## tetragonal Cs2K2TiO4 (I-42m)
r²SCAN+rVV10 shifted to the HSE06 gap results
onset of direct absorption at 1 per μm: 5.06 eV
calculated onset above band gap: 0.79 eV
onset of direct absorption at 10 per μm: 5.77 eV
direct absorption at 589 nm: 0.00 per μm
efficiency of an ideal solar cell 0.5 μm thick by direct absorption: 0.0 %

## triclinic Li2PbUCl8 (P-1)
r²SCAN+U shifted to the HSE06 gap results
onset of direct absorption at 1 per μm: 3.85 eV
calculated onset above band gap: 0.72 eV
onset of direct absorption at 10 per μm: 5.50 eV
direct absorption at 589 nm: 0.00 per μm
efficiency of an ideal solar cell 0.5 μm thick by direct absorption: 0.3 %

## rhombohedral CeTaV2O6 (R3)
r²SCAN+U shifted to the HSE06 gap results
onset of direct absorption at 1 per μm: 2.90 eV
calculated onset above band gap: 0.12 eV
onset of direct absorption at 10 per μm: 3.43 eV
direct absorption at 589 nm: 0.00 per μm
efficiency of an ideal solar cell 0.5 μm thick by direct absorption: 5.0 %

## trigonal magnesium fluosilicate (P-31c)
r²SCAN shifted to the HSE06 gap results
onset of direct absorption at 1 per μm: 10.68 eV
calculated onset above band gap: 0.35 eV
onset of direct absorption at 10 per μm: 11.14 eV
direct absorption at 589 nm: 0.00 per μm
efficiency of an ideal solar cell 0.5 μm thick by direct absorption: 0.0 %

## hexagonal SrReH9 (P63/mmc)
r²SCAN shifted to the HSE06 gap results
onset of direct absorption at 1 per μm: 5.57 eV
calculated onset above band gap: 0.71 eV
onset of direct absorption at 10 per μm: 5.97 eV
direct absorption at 589 nm: 0.00 per μm
efficiency of an ideal solar cell 0.5 μm thick by direct absorption: 0.0 %

## orthorhombic Na2YWO4(PO4) (Ibca)
r²SCAN shifted to the HSE06 gap results
onset of direct absorption at 1 per μm: 6.51 eV
calculated onset above band gap: 0.05 eV
onset of direct absorption at 10 per μm: 6.75 eV
direct absorption at 589 nm: 0.00 per μm
efficiency of an ideal solar cell 0.5 μm thick by direct absorption: 0.0 %

## CdVO3 (Pnma)
r²SCAN+U shifted to the HSE06 gap results
onset of direct absorption at 1 per μm: 2.91 eV
calculated onset above band gap: 0.09 eV
onset of direct absorption at 10 per μm: 3.93 eV
direct absorption at 589 nm: 0.00 per μm
efficiency of an ideal solar cell 0.5 μm thick by direct absorption: 5.4 %

## tetragonal CsCaI2Cl (P4/mmm)
r²SCAN shifted to the HSE06 gap+SOC results
onset of direct absorption at 1 per μm: 5.01 eV
calculated onset above band gap: 0.20 eV
onset of direct absorption at 10 per μm: 5.62 eV
direct absorption at 589 nm: 0.00 per μm
efficiency of an ideal solar cell 0.5 μm thick by direct absorption: 0.0 %